Calculated properties

| formula | symmetry | functional | remark | average electron effective mass [m_0] |
|---|---|---|---|---|
| triclinic GaBrI2 | P-1 | MS-PBEl | - | 1.37 |
| cubic strontium copper phosphide (SrCuP) | F-43m | AM05 | doubtful: the gap is so narrow that the bands may be inverted | 0.06 |
| orthorhombic tin magnesium oxide (Sn3MgO4) | Amm2 | r2SCAN+rVV10 | - | 0.31 |
| Br4I3Cl | Imm2 | HSE06+D3(BJ) | doubtful: it relaxed to a cell whose proportions differ from the given one's by over 8% | 0.80 |